DFT results

Formula, System, Functional, Remark, "Infrared intensity gained (per cell, as that of one line of the same height) [km/mol]"
hydroxylated (101) face of α-cristobalite SiO2 with 4.9 OH nm⁻² present as single silanols, "gain peak (mostly the O-H stretch of OH bonded to Hf and Si) in the infrared difference spectrum (after less before, reacting groups only, field normal to the surface, 20 cm-1 line width) of the step Hf-O-H* + GaMe3 → Hf-O-GaMe2* + CH4 (earlier: HfCl4 binds at O-H and loses Cl as HCl, then H2O replaces the grafted group's Cl with OH, releasing HCl (three times)), cell area 1.6 nm²", r²SCAN+rVV10, not checked against measurements; the product may have lower forms, 16
"dimerized Si(100) slab (2×1 reconstruction, one terminal H per dimer atom)", "gain peak (mostly the antisymmetric C-H stretch of CH3 bonded to C; the lower in wavenumber of 2 such) in the infrared difference spectrum (after less before, reacting groups only, field normal to the surface, 20 cm-1 line width) of the step Si-H* + Hf(MeCp)2Me(OMe) → Si-Hf(MeCp)2(OMe)* + CH4, cell area 1.2 nm²", r²SCAN+rVV10, not checked against measurements; the product may have lower forms, 2.6